Formula; Method; Conduction band discontinuity ΔE_c (positive if higher in the second layer) [eV]; Valence band discontinuity ΔE_v (positive if higher in the first layer) [eV]; Computed band gap of the first layer [eV]; Computed band gap of the second layer [eV]
In0.875Al0.125P/InP on InP(110); HSE06 with spin–orbit coupling; -0.128; -0.025; 1.537; 1.384